Calculated properties

At the r2SCAN level, Al2InSb3 (space group No. 156) (at 4.5 GPa) shows a volume of 29 Å³ per atom.